DFT results

multilayer WSe2 (N = 5) with layer sequence AbA BcB AbA BaB AcA, atomic planes listed from the bottom, A/B/C for anions and a/b/c for cations by r2SCAN+rVV10 (remark: not checked against measurements) → calculated energy gap 1.24 eV
alpha-quartz SiO2, oxygen vacancy paired with zirconium on the silicon site (V_O–Zr_Si), charge +1, spin 1/2, about C1 symmetry, nucleus: Si with 3 O at 1.58 to 1.59 Å, with the most spin by r2SCAN on HSE06 geometries (remark: this charge is never the stable one) → spin density integrated over the atom's Voronoi cell 0.445 electrons
reaction 2 WO2Cl2(g) → W(s) + WOCl4(g) + 3/2 O2(g) by ωB97M-V with measured sublimation enthalpies (remark: this method missed its lab check) → ΔH_298K for the reaction 6.84 eV
amorphous Al2O3 surface bearing 7.2 OH groups per nm², tricarbonyl(trimethylenemethane)ruthenium adsorbed on a full inhibitor layer of acetic acid (bound by AcOH + OH* → C2H3O2* + H2O; 5.4 per nm²), less one molecule per cell,, in-plane cell area 1.11 nm², pressure of the gas 10 Pa by transition-state theory on r2SCAN+rVV10 (remark: not checked against measurements; one patch of a glass that a learned potential made; the reference layer relaxed to a lower form; the slab has a lower form; with estimated vibrations) → base-10 logarithm of the equilibrium fractional coverage of the intact adsorbate at 250 °C, without reactions -9.0
gaseous WCl3(OH), name: trichloro(hydroxo)tungsten by binary-encounter-Bethe (BEB) theory on Hartree-Fock orbitals with an ωB97M-V threshold (remark: not checked against measurements; Hartree-Fock's electronic state may differ from DFT's) → total electron-impact ionization cross section Q_ion(70 eV) 14.7 Å², total electron-impact ionization cross section Q_ion(100 eV) 14.4 Å², total electron-impact ionization cross section Q_ion(200 eV) 11.5 Å², total electron-impact ionization cross section Q_ion(500 eV) 6.78 Å², total electron-impact ionization cross section Q_ion(1000 eV) 4.12 Å²
the gas-phase dissociative ionization e⁻ + SiF4(py) → SiF4 + pyridine⁺ + 2 e⁻, py: pyridine by r2SCAN-D4//ωB97X-D3(BJ) (remark: not checked against measurements) → thermochemical onset at 0 K 9.25 eV
interstitial Mo inside the layer in free-standing monolayer MoSSe (Janus 2H) by dielectric-dependent range-separated hybrid r2SCAN → ground-state charge for electron chemical potential at midgap 0.00 e, largest stable q (signed) 1 e, smallest stable q (signed) -1 e
conversion of Al(CH3)* + H* to Al* + CH4* over the ruthenium (10-15) surface by harmonic transition-state theory on rev-vdW-DF2 (remark: this method missed its lab check on barriers) → log10 of the forward rate coefficient in s⁻¹ per surface site at 200 °C, for unit coverages of the reactants -1.7, log10 of the forward rate coefficient in s⁻¹ per surface site at 300 °C, for unit coverages of the reactants 0.8, log10 of the forward rate coefficient in s⁻¹ per surface site at 400 °C, for unit coverages of the reactants 2.6, log10 of the reverse rate constant in s⁻¹ at 300 °C, per site at unit coverages 2.8